InAl3As4 (P-43m), Ni on Al's site, an ordered alloy by DFT-r2SCAN (remark: this charge state isn't settled) → nickel Bader net charge at a total defect charge of +1 0.33 e